Computed values

[r2SCAN] Nb4V2CuAu3 [Amm2]: density of states within about 0.4 eV of the Fermi level = 0.675 states/eV per atom, energy of mixing from Nb2VAu2 and Nb2VCu2 in the I4/mmm structure = 1.905 meV/atom
[rVV10] TaWSe2Te2 [P3m1], +1% biaxial strain in the (0001) plane, other dimensions held: density of states within about 0.2 eV of the Fermi level = 0.533 states/eV per atom, energy relative to the unstrained cell = 2.441 meV/atom, mean in-plane stress, positive in tension = 1.577 GPa